Simulation summary

α-cristobalite SiO2(101) with OSiMe3 and OH coverages of 2.4 and 2.4 nm⁻², surface C atom (bonded to 3 H, and to F of the adsorbate; 0.9 Å below the adsorbate-free surface's top heavy atom) beside reacted XeF2 (split into Xe (with no bond to the surface), F (on Si) and CH3F (with CH3 from the slab, with no bond to the surface)), coverage 0.61 per nm²
functional: HSE06 ΔSCF on r2SCAN+rVV10 geometries
remark: its lab check passed, but had no case like this; one of several forms of this termination; other products may be lower
binding energy Eb of the carbon 1s level with respect to the vacuum level of the surface without adsorbates (calibrated to one measured line): 292.11 eV

clean Rh(111), C atom (bonded to F and 2 C, and to Rh of the surface; one of 2 alike) of intact adsorbed hexafluorobutadiene, coverage 1.01 per nm²
functional: PBEsol ΔSCF on r2SCAN+rVV10 geometries
remark: its lab check passed, but had no case like this
C 1s XPS peak position on a Fermi-referenced binding-energy scale calibrated with one measured line: 285.49 eV

Ru(0001)-(2×2) with 0.25 ML of O in hcp sites, C atom (bonded to 3 H and C) of intact adsorbed EtOH, coverage 0.99 per nm²
functional: PBEsol ΔSCF on r2SCAN+rVV10 geometries
remark: the hole is probably overscreened in this small cell
C 1s XPS peak position on a Fermi-referenced binding-energy scale calibrated with one measured line: 284.97 eV

bare α-Al2O3(0001), C atom (bonded to 3 F and C) of intact adsorbed CF3COOH, coverage 0.73 per nm²
functional: r2SCAN ΔSCF on r2SCAN+rVV10 geometries
remark: its lab check passed, but had no case like this; at best metastable, as a reacted form is lower; a bond of the surface opens; less sure, as electrons probably drifted into a level that the hole pulls down
binding energy Eb of the carbon 1s level with respect to the vacuum level of the surface without adsorbates (calibrated to one measured line): 297.51 eV

clean Mo(110), C atom (in C4H10Ga; bonded to 2 H, C and Ga) of reacted GaEt3 (split into C4H10Ga (on Mo) and C2H5 (on Mo)), coverage 0.89 per nm²
functional: PBEsol ΔSCF on r2SCAN+rVV10 geometries
remark: its lab check passed, but had no case like this; other products may be lower
C 1s XPS peak position on a Fermi-referenced binding-energy scale calibrated with one measured line: 283.84 eV

pristine AlN (10-10) facet, C atom (in C3H7O; bonded to 3 H and C; C-C 1.54 Å) of reacted iPrOH (split into C3H7O (on Al) and H (on N)), coverage 1.08 per nm²
functional: r2SCAN ΔSCF on r2SCAN+rVV10 geometries
remark: its lab check passed, but had no case like this; other products may be lower
binding energy Eb of the carbon 1s level with respect to the vacuum level of the surface without adsorbates (calibrated to one measured line): 289.62 eV

hydroxylated monoclinic HfO2(-111), with 2.3 terminal OH and 2.3 bridging OH per nm², C atom (bonded to 3 H and C) of intact adsorbed BuOH, coverage 0.76 per nm²
functional: PBEsol ΔSCF on r2SCAN+rVV10 geometries
remark: its lab check passed, but had no case like this
binding energy Eb of the carbon 1s level with respect to the vacuum level of the surface without adsorbates (calibrated to one measured line): 290.22 eV

clean Ir(111), C atom (in C3H9Si; bonded to 3 H and Si; one of 3 alike) of reacted SiMe3Cl (split into C3H9Si (on Ir) and Cl (on Ir)), coverage 0.98 per nm²
functional: RPBE ΔSCF on r2SCAN+rVV10 geometries
remark: its lab check passed, but had no case like this; other products may be lower
C 1s XPS peak position on a Fermi-referenced binding-energy scale calibrated with one measured line: 282.97 eV

H-terminated Si0.5Ge0.5(100)-(2×1) (one H per dimer atom), C atom (in C5H3F6O2; bonded to H, O and 2 C) of reacted hexafluoroacetylacetone (enol) (turned into C5H3F6O2 (with H from the slab, on Si)), coverage 0.82 per nm²
functional: r2SCAN ΔSCF on r2SCAN+rVV10 geometries
remark: its lab check passed, but had no case like this; one random arrangement of the alloy; other products may be lower
binding energy Eb of the carbon 1s level with respect to the vacuum level of the surface without adsorbates (calibrated to one measured line): 291.97 eV

uncovered (111) face of CoSi2 with a terminal silicon–cobalt–silicon trilayer, C atom (bonded to 3 H and C; one of 4 alike) of intact adsorbed Zr(NEtMe)4, coverage 0.91 per nm²
functional: RPBE ΔSCF on r2SCAN+rVV10 geometries
remark: its lab check passed, but had no case like this
C 1s XPS peak position on a Fermi-referenced binding-energy scale calibrated with one measured line: 285.09 eV

pristine TiN (100) facet, C atom (in C8H10O2Ru; bonded to O and Ru; C-O 1.20 Å, C-Ru 1.84 Å) of the adsorbed product of the step Ru(dmbd)(CO)3 → Ru(dmbd)(CO)2* + CO* (dmbd = 2,3-dimethylbutadiene), coverage 0.86 per nm²
functional: RPBE ΔSCF on r2SCAN+rVV10 geometries
remark: its lab check passed, but had no case like this; the product may have lower forms
C 1s XPS peak position on a Fermi-referenced binding-energy scale calibrated with one measured line: 285.58 eV

clean Cu(111), C atom (bonded to 3 H and C) of intact adsorbed EtI, coverage 1.14 per nm²
functional: r2SCAN ΔSCF on r2SCAN+rVV10 geometries
remark: its lab check passed, but had no case like this
C 1s XPS peak position on a Fermi-referenced binding-energy scale calibrated with one measured line: 285.13 eV

bare W(110), C atom (in C5H15N2Si; bonded to 3 H and N; one of 4 alike) of reacted SiMe2(NMe2)2 (split into C5H15N2Si (on W) and CH3 (on W)), coverage 0.88 per nm²
functional: RPBE ΔSCF on r2SCAN+rVV10 geometries
remark: its lab check passed, but had no case like this; other products may be lower; the hole is probably overscreened in this small cell; a charge-transfer final state, so the main line may lie higher
C 1s XPS peak position on a Fermi-referenced binding-energy scale calibrated with one measured line: 286.11 eV

bare β-Si3N4(0001), C atom (in C4H11NSi; bonded to 2 H and Si, and to Si of the surface) of reacted SiMe3(NMe2) (split into C4H11NSi (on N and Si), H (on N) and CH3 (on Si)), coverage 0.67 per nm²
functional: HSE06 ΔSCF on r2SCAN+rVV10 geometries
remark: its lab check passed, but had no case like this; the surface is metastable, as it has a lower form; other products may be lower
binding energy Eb of the carbon 1s level with respect to the vacuum level of the surface without adsorbates (calibrated to one measured line): 289.62 eV

gaseous chlorodimethylaluminium (AlMe2Cl), C atom (bonded to 3 H and Al; one of 2 alike), isolated molecule
functional: RPBE ΔSCF on r2SCAN+rVV10 geometries
remark: its lab check passed, but lacked some of these elements
C 1s core-electron binding energy (CEBE) relative to vacuum after calibration to a single measured line: 289.88 eV
carbon 1s core-electron binding energy shift (ΔCEBE) from C bonded to 4 H in gaseous CH4: -0.96 eV

bare amorphous InGaZnO4, C atom (bonded to O and Co; C-O 1.16 Å, C-Co 1.72 Å) of intact adsorbed dicobalt hexacarbonyl tert-butylacetylene, coverage 0.86 per nm²
functional: HSE06 ΔSCF on r2SCAN+rVV10 geometries
remark: its lab check passed, but had no case like this; one small patch, and a learned potential made the glass; less sure, as electrons probably drifted into a level that the hole pulls down
binding energy Eb of the carbon 1s level with respect to the vacuum level of the surface without adsorbates (calibrated to one measured line): 293.71 eV

clean NiSi(010) (Pnma setting, b the shortest axis), C atom (bonded to H, 2 C and Ni; one of 8 alike) of intact adsorbed NiCp2, coverage 0.89 per nm²
functional: PBEsol ΔSCF on r2SCAN+rVV10 geometries
remark: its lab check passed, but had no case like this; the thin slab distorts; the surface is metastable, as it has a lower form; partly dissociated, with a bond stretched by over 18%; the hole is probably overscreened in this small cell; a charge-transfer final state, so the main line may lie higher
C 1s XPS peak position on a Fermi-referenced binding-energy scale calibrated with one measured line: 284.70 eV

TiSi2(001) (Strukturbericht C54, clean surface), C atom (in C3H9Si; bonded to 3 H and Si, and to Ti of the surface) of reacted SiHMe3 (split into C3H9Si (on Si and Ti) and H (on Si and Ti)), coverage 0.64 per nm²
functional: r2SCAN ΔSCF on r2SCAN+rVV10 geometries
remark: its lab check passed, but had no case like this; the thin slab distorts; the surface is metastable, as it has a lower form; other products may be lower
C 1s XPS peak position on a Fermi-referenced binding-energy scale calibrated with one measured line: 284.62 eV

pristine RuAl (110) facet, C atom (bonded to H, 2 C and Mg; one of 4 alike) of intact adsorbed MgCp2, coverage 1.00 per nm²
functional: r2SCAN ΔSCF on r2SCAN+rVV10 geometries
remark: its lab check passed, but had no case like this; partly dissociated, with a bond stretched by over 18%; at best metastable, as a reacted form is lower
C 1s XPS peak position on a Fermi-referenced binding-energy scale calibrated with one measured line: 284.09 eV

unpassivated silicon (100) in the p(2×2) tilted-dimer structure, C atom (in C3H9Si; bonded to 3 H and Si; one of 3 alike) of reacted SiMe3F (split into C3H9Si (on Si) and F (on Si)), coverage 0.85 per nm²
functional: HSE06 ΔSCF on r2SCAN+rVV10 geometries
remark: its lab check passed, but had no case like this; other products may be lower
binding energy Eb of the carbon 1s level with respect to the vacuum level of the surface without adsorbates (calibrated to one measured line): 289.06 eV

clean β-Ga2O3(010) surface, C atom (in C5H7O2; bonded to 3 H and C; one of 2 alike) of reacted acetylacetone (enol) (split into C5H7O2 (on Ga) and H (on O)), coverage 0.73 per nm²
functional: r2SCAN ΔSCF on r2SCAN+rVV10 geometries
remark: its lab check passed, but had no case like this; the surface is metastable, as it has a lower form; other products may be lower
binding energy Eb of the carbon 1s level with respect to the vacuum level of the surface without adsorbates (calibrated to one measured line): 291.08 eV

clean Co(0001), C atom (bonded to H and 2 C) of intact adsorbed aniline, coverage 1.19 per nm²
functional: RPBE ΔSCF on r2SCAN+rVV10 geometries
remark: its lab check passed, but had no case like this
C 1s XPS peak position on a Fermi-referenced binding-energy scale calibrated with one measured line: 284.73 eV